[r2SCAN] tetragonal Au2 Mg1 Mo1 [P4/mmm]: basal-plane ρλ = 8.250 10⁻¹⁶ Ω m², ρ0λ along c = 17.51 10⁻¹⁶ Ω m²
[PBEsol] tetragonal Ta3 Ti1 [P4/mmm]: basal-plane ρλ = 4.655 10⁻¹⁶ Ω m², ρ0λ along c = 4.094 10⁻¹⁶ Ω m²
[PBEsol] trigonal Hf1 Pt2 Sc2 [P-3m1]: basal-plane ρλ = 14.90 10⁻¹⁶ Ω m², ρ0λ along c = 22.62 10⁻¹⁶ Ω m², Hill-averaged Poisson ratio = 0.338, isotropic aggregate VP = 4.249 km s⁻¹, isotropic aggregate VS = 2.100 km s⁻¹, Debye temperature from elastic wave velocities = 258.5 K
[PBEsol] hexagonal scandium monotelluride (ScTe) [P-6m2]: basal-plane ρλ = 11.31 10⁻¹⁶ Ω m², ρ0λ along c = 13.68 10⁻¹⁶ Ω m²
[r2SCAN] rhombohedral Ag2 Ba1 Rh1 [R-3m]: basal-plane ρλ = 13.71 10⁻¹⁶ Ω m², ρ0λ along c = 53.78 10⁻¹⁶ Ω m²
[PBEsol] hexagonal Au1 In1 [P63/mmc]: basal-plane ρλ = 9.462 10⁻¹⁶ Ω m², ρ0λ along c = 9.300 10⁻¹⁶ Ω m²
[r2SCAN+D3(BJ)] rhombohedral Ag1 Au2 Zn1 [R-3m]: basal-plane ρλ = 9.966 10⁻¹⁶ Ω m², ρ0λ along c = 9.403 10⁻¹⁶ Ω m²
[PBEsol] HfNb2Al [P4/mmm], on the lattice of TaNb2Al: basal-plane ρλ = 10.36 10⁻¹⁶ Ω m², ρ0λ along c = 8.977 10⁻¹⁶ Ω m²
[r2SCAN] Hf2AuC [R3m]: basal-plane ρλ = 8.121 10⁻¹⁶ Ω m², ρ0λ along c = 18.19 10⁻¹⁶ Ω m²
[PBEsol] rhombohedral La2 Pt1 Rh3 [R-3m]: basal-plane ρλ = 15.71 10⁻¹⁶ Ω m², ρ0λ along c = 14.88 10⁻¹⁶ Ω m², Hill-averaged Poisson ratio = 0.342, isotropic aggregate VP = 4.449 km s⁻¹, isotropic aggregate VS = 2.179 km s⁻¹, Debye temperature from elastic wave velocities = 275.9 K
[r2SCAN] rhombohedral Al1 Ba1 Pd1 Sr1 [R3m]: basal-plane ρλ = 16.18 10⁻¹⁶ Ω m², ρ0λ along c = 33.57 10⁻¹⁶ Ω m²
[PBEsol] NbAuAl [P-6m2]: basal-plane ρλ = 14.71 10⁻¹⁶ Ω m², ρ0λ along c = 18.74 10⁻¹⁶ Ω m², energy difference ΔE with respect to the P63/mmc phase = 38.18 meV per atom
[r2SCAN] rhombohedral C1 Ta1 Ti1 [R3m]: basal-plane ρλ = 11.77 10⁻¹⁶ Ω m², ρ0λ along c = 7.704 10⁻¹⁶ Ω m²
[r2SCAN] tetragonal Ga1 Ti2 Zn1 [I4/mmm], on the lattice of Ti2ZnSn: basal-plane ρλ = 8.973 10⁻¹⁶ Ω m², ρ0λ along c = 14.17 10⁻¹⁶ Ω m²
[PBEsol] hexagonal Li2 Sr1 [P6/mmm]: basal-plane ρλ = 15.12 10⁻¹⁶ Ω m², ρ0λ along c = 24.00 10⁻¹⁶ Ω m²
[PBEsol] rhombohedral Cu2 Li1 Sr1 [R-3m]: basal-plane ρλ = 14.80 10⁻¹⁶ Ω m², ρ0λ along c = 22.81 10⁻¹⁶ Ω m², Hill-averaged Poisson ratio = 0.273, isotropic aggregate VP = 3.879 km s⁻¹, isotropic aggregate VS = 2.168 km s⁻¹, Debye temperature from elastic wave velocities = 262.4 K
[r2SCAN] BaCu2Ni [R3m]: basal-plane ρλ = 10.12 10⁻¹⁶ Ω m², ρ0λ along c = 32.07 10⁻¹⁶ Ω m²
[optB88-vdW] tetragonal Ni1 Ta1 [P4/mmm]: basal-plane ρλ = 5.779 10⁻¹⁶ Ω m², ρ0λ along c = 6.426 10⁻¹⁶ Ω m²
[optPBE-vdW] rock salt titanium mononitride, +1.5% biaxial strain in the (001) plane, other dimensions held: basal-plane ρλ = 6.318 10⁻¹⁶ Ω m², ρ0λ along c = 6.122 10⁻¹⁶ Ω m², E_strained − E_unstrained = 8.810 meV per atom, average in-plane normal stress (+ tensile, − compressive) = 9.519 GPa
[PBEsol] TiPtAl2 [P4/mmm], on the lattice of TiNiAl2: basal-plane ρλ = 20.46 10⁻¹⁶ Ω m², ρ0λ along c = 17.77 10⁻¹⁶ Ω m²
[PBEsol] tetragonal Ag1 Ga2 Ge1 [P4/mmm]: basal-plane ρλ = 7.855 10⁻¹⁶ Ω m², ρ0λ along c = 7.206 10⁻¹⁶ Ω m², Hill-averaged Poisson ratio = 0.444, isotropic aggregate VP = 3.437 km s⁻¹, isotropic aggregate VS = 1.087 km s⁻¹, Debye temperature from elastic wave velocities = 141.6 K
[PBEsol] rhombohedral Cd1 O1 Sc2 [R3m]: basal-plane ρλ = 13.61 10⁻¹⁶ Ω m², ρ0λ along c = 34.42 10⁻¹⁶ Ω m²
[PBEsol] tetragonal As1 Ni1 Zn1 [P4/nmm]: basal-plane ρλ = 11.15 10⁻¹⁶ Ω m², ρ0λ along c = 11.93 10⁻¹⁶ Ω m², Hill-averaged Poisson ratio = 0.323, isotropic aggregate VP = 4.842 km s⁻¹, isotropic aggregate VS = 2.476 km s⁻¹, Debye temperature from elastic wave velocities = 341.9 K
[r2SCAN+rVV10] tetragonal Ni1 Ti1 Zr1 [I4mm]: basal-plane ρλ = 9.917 10⁻¹⁶ Ω m², ρ0λ along c = 13.12 10⁻¹⁶ Ω m²
[PBEsol] hexagonal Cu3 Ni2 Sr1 [P6/mmm], on the lattice of SrNi2Zn3: basal-plane ρλ = 14.05 10⁻¹⁶ Ω m², ρ0λ along c = 14.07 10⁻¹⁶ Ω m²
[PBEsol] tetragonal Cu1 Ru3 V2 [P4/mmm]: basal-plane ρλ = 13.66 10⁻¹⁶ Ω m², ρ0λ along c = 20.80 10⁻¹⁶ Ω m², Hill-averaged Poisson ratio = 0.316, isotropic aggregate VP = 6.375 km s⁻¹, isotropic aggregate VS = 3.308 km s⁻¹, Debye temperature from elastic wave velocities = 469.9 K
[PBEsol] tetragonal Mg3 Y2 Zr1 [P4/mmm]: basal-plane ρλ = 22.21 10⁻¹⁶ Ω m², ρ0λ along c = 17.29 10⁻¹⁶ Ω m², Hill-averaged Poisson ratio = 0.302
[r2SCAN] tetragonal copper tantalum nitride (CuTaN2) [P4/mmm]: basal-plane ρλ = 8.452 10⁻¹⁶ Ω m², ρ0λ along c = 7.721 10⁻¹⁶ Ω m²
[SG4] WPtNi2 [I-4m2]: basal-plane ρλ = 9.134 10⁻¹⁶ Ω m², ρ0λ along c = 29.73 10⁻¹⁶ Ω m²
[PBEsol] tetragonal Mo3 Nb2 Ti1 [P4/mmm]: basal-plane ρλ = 5.458 10⁻¹⁶ Ω m², ρ0λ along c = 6.559 10⁻¹⁶ Ω m², Hill-averaged Poisson ratio = 0.388, isotropic aggregate VP = 5.591 km s⁻¹, isotropic aggregate VS = 2.392 km s⁻¹, Debye temperature from elastic wave velocities = 319.6 K
[PBEsol] tetragonal Nb2 Ru3 Y1 [P4/mmm]: basal-plane ρλ = 13.38 10⁻¹⁶ Ω m², ρ0λ along c = 9.503 10⁻¹⁶ Ω m², Hill-averaged Poisson ratio = 0.335, isotropic aggregate VP = 5.124 km s⁻¹, isotropic aggregate VS = 2.550 km s⁻¹, Debye temperature from elastic wave velocities = 332.9 K
[PBEsol] Ti2RhAl3 [P3m1]: basal-plane ρλ = 14.24 10⁻¹⁶ Ω m², Hill-averaged Poisson ratio = 0.334, isotropic aggregate VP = 5.994 km s⁻¹, isotropic aggregate VS = 2.991 km s⁻¹, Debye temperature from elastic wave velocities = 399.5 K